Computed values

heavily In-doped Si3Ge (P-4m2) with 1.56% substitution on the Ge sublattice (1.9×10²⁰ cm⁻³), ordered alloy, periodic array of neutral dopants, at the undoped r2SCAN lattice, no spin-orbit coupling / r2SCAN meta-GGA (remark: not checked against measurements) / distance of EF below the VB edge (undoped host, equal number of holes, jellium countercharge): 0.124 eV
bulk Ge (Fd-3m) containing Al_Ge defects at a site fraction of 1.85% (8.1×10²⁰ cm⁻³), periodic array of neutral dopants, at the undoped r2SCAN lattice, no spin-orbit coupling, conduction band edge taken at L / HSE06 on r²SCAN geometries (remark: not checked against measurements) / hole Fermi energy measured down from the top of the valence band: 0.357 eV / εc − εF: 1.065 eV